Simulation summary

Crystal & Case & Functional & Remark & Initial-state O 1s core-level shift (CLS) from the mean O binding energy in the defect-free film [eV] & Initial-state chemical shift of the O 1s XPS binding energy from the same atom's defect-free value [eV] \\
\hline
non-crystalline InGaZnO4 & O atom (bonded to 2 In and 1 Zn; 2.72 Å from the defect) at interstitial H (charge -1; as H on metal; nearest metals Zn at 1.7 Å, Ga at 1.9 Å, In at 3.0 Å, In at 3.3 Å and Zn at 3.4 Å) & DFT-r2SCAN & not checked against measurements; a learned potential made the glass; usually not the lowest form at this charge; without the cell's charged background, about 0.2 eV higher per unit of positive charge; with the core hole its sign may differ & -0.56 & -0.16 \\